| Compound | Space group | Theory | Density of states within about 0.4 eV of the Fermi level [states/eV per atom] | Shear modulus (Hill average) [GPa] | Young's modulus (Hill average) [GPa] | Poisson's ratio (Hill average) | Longitudinal speed of sound in a polycrystal [km/s] | Transverse speed of sound in a polycrystal [km/s] |
|---|---|---|---|---|---|---|---|---|
| ZrTe2 (zirconium ditelluride) | C2/m, no. 12 | LDA | 0.357 | 37.27 | 95.55 | 0.282 | 4.047 | 2.231 |